Calculated properties

At the LDA level, a sheet of GaSbTe3 (remark: doubtful) shows a work function of 4.76 eV.
At the rev-vdW-DF2 level, a sheet of Sn2SSe3 (Pc) (2 layers) (remark: doubtful) shows an ionization energy of 6.17 eV.
According to LDA, a (010)-oriented surface of diaspore-type HO2Sc (thickness t = 4.9 Å) has an ionization energy of 5.59 eV.
At the B3LYP+D4 level, a (10-10)-oriented surface of AsIn6P2Sb3 (No. 157) (thickness t = 20.1 Å) (remark: doubtful: the step to a band edge, which was taken from another method's bands, may not hold here) shows a theoretical smallest direct gap of 0.760 eV.
According to LAK, the neutral point defect Va_Se (site 4 of 7) in Ge7SSe7Sn (No. 6) (32-atom supercell, referenced to the pure elements) (remark: doubtful: it includes the strain energy of another functional's geometry) has a formation energy of 1.14 eV.
According to PBE, Cd2Mg3O5 (No. 166) has a volume of 11.2 Å³ per atom.
At the r2SCAN level, Sc substituting for Al (site 2 of 2) in InGa3Al2N6 (Pm) (1 in 4) shows a substitution energy of -0.07 eV.
At the MACE-MPA-0+D3(BJ) (machine-learned potential) level, BiSbSeTe2 (No. 160) shows a formation energy of -0.25 eV per atom.
According to PBE, a (101) film of Al2Cu (about 10 Å thick, with Pt for the outermost Cu) has a work function of 4.59 eV.
According to PBEsol, a neutral N vacancy (next to 6 Sc) in Sc2AlN3 (P-3m1) (24-atom cell) has a theoretical gap between filled and empty levels of 0.000 eV and a theoretical widest gap near the Fermi level of 0.202 eV.
According to PBE+D3(BJ), the neutral point defect Hf_Zr in Hf2S3Se3Zr (No. 156) (36-atom supercell, referenced to the pure elements) has a formation energy of -0.04 eV.
At the PBEsol level, L12 TiPt3 (Pm-3m) (remark: doubtful) shows a density of states within about 0.2 eV of the Fermi level of 0.373 states/eV per atom.